Q: What does r²SCAN+rVV10 give for an F atom (in F2S; bonded to S; one of 2 alike) of reacted SF4 (split into F2OS (with O from the slab, on Ir) and 2 × F (on Ir)) on Ir(111), with a quarter layer of O in fcc hollows (2×2) (coverage 0.98 per nm²) (remark: other products may be lower)?
A: The bond length F-S is 1.58 Å and the height above the adsorbate-free surface's top heavy atom is 1.6 Å.